Calculated properties

low-cristobalite SiO<sub>2</sub> (101) facet terminated by single silanols at 4.9/nm², N atom (in C4H12NO3Si; bonded to 2 C and Si; accepting an H bond from O) of the adsorbed product of the step O-SiMe2(NMe2)* + O3 → O-SiMe2(NMeCH2-OOOH)* (earlier: SiMe2(NMe2)2 binds at O-H and loses NMe2 as HNMe2), 0.61 nm⁻² coverage by r2SCAN+rVV10 (remark: the product may have lower forms) -> shortest bond length N-C 1.46 Å, longest bond length N-C 1.48 Å, bond length N-Si 1.78 Å, hydrogen-bond length from H to its acceptor (accepted from O) 1.62 Å, height above the adsorbate-free surface's top heavy atom 1.8 Å
uncovered (0001) face of ruthenium, N atom (in C2H6N; bonded to 2 C, and to 2 Ru of the surface) of the adsorbed product of the step Ta(NMe2)5 → Ta(NMe2)4* + NMe2*, 0.99 nm⁻² coverage by r2SCAN+rVV10 (remark: the product may have lower forms) -> shortest bond length N-C 1.44 Å, longest bond length N-C 1.45 Å, shortest bond length N-Ru (to the surface) 2.16 Å, longest bond length N-Ru (to the surface) 2.17 Å, height above the adsorbate-free surface's top heavy atom 1.8 Å